DFT results

Q: What does DFT-r2SCAN give for CuAgCdGeSe2Te2 (P1) (+1% uniaxial strain along [010])?
A: The volume is 27.4 Å³ per atom.

Q: What does HSE06+D3(BJ) give for bismuthinite (Bi2S3) (Pnma) (-1.5% biaxial strain in the (100) plane)?
A: The calculated band gap is 2.03 eV.
Experiment gives unstrained Bi2S3 (Pnma) a band gap of 1.3 eV (direct).

Task: estimate the PET-OMat-S (machine-learned potential) result for WCu7 (Fm-3m).
Answer: lowest optical phonon at the zone centre (negative if imaginary) 69.98 cm⁻¹

Q: What does DFT-r2SCAN give for MgMn2SeTe2 (Immm) (remark: not the ground state)?
A: The calculated band gap is 0.00 eV.

Task: estimate the DFT-HSE06 result for Ta2CrCo (P4/mmm).
Answer: lowest optical phonon at the zone centre (negative if imaginary) 97.71 cm⁻¹

Q: What does vdW-DF3-opt2 give for Ag3Pd3InSb (Imm2) (-2.4% biaxial strain in the (010) plane)?
A: The density of states within about 0.2 eV of the Fermi level is 0.384 states/eV per atom.

Q: What does rSCAN give for RbHg2ScTe4 (I222)?
A: The hole mass (harmonic mean over directions) is 1.660 m_e.

Q: What does DFT (LDA) give for C8H8N18O8 (P-1) (+1% biaxial strain in the (001) plane)?
A: The hole mass (harmonic mean over directions) is 5.514 m_e.

Q: What does rMS-RPBEl give for C10H6B2F4N4 (C2/m) (at 4 GPa) (remark: doubtful)?
A: The hole mass (harmonic mean over directions) is 4.133 m_e.

Task: estimate the PBEsol+SOC result for ScTiFe2C (P4/mmm) (on the lattice of ScMnFe2C).
Answer: magnetic moment 0.00 μB per atom

Task: estimate the DFT-r2SCAN result for In4NSb3 (R3m) (at 3 GPa).
Answer: change in volume -5.406 %

Q: What does DFT (LDA) give for BeCN2 (I-42d)?
A: The volume is 9.0 Å³ per atom.

Q: What does DFT-PBEsol give for WCo4Rh4 (Cm) (+1% biaxial strain in the (100) plane)?
A: The lattice constant a is 11.10 Å, the lattice constant b is 3.668 Å, the lattice constant c is 7.884 Å, the density is 12.22 g/cm³, the mean distance to the nearest neighbour is 2.563 Å and the shortest distance from Rh to its first shell of neighbours is 2.551 Å.

Task: estimate the MACE-MPA-0 (machine-learned potential) result for Au3Sn (Fm-3m) (remark: without LO-TO splitting).
Answer: highest zone-center phonon 91 cm⁻¹

Q: What does DFT-r2SCAN give for V4Pd4AgAu3 (C2)?
A: The magnetic moment is 0.44 μB per atom.

Task: estimate the DFT-HSE06 result for antifluorite magnesium germanide (-1% biaxial strain in the (111) plane).
Answer: volume 21.4 Å³ per atom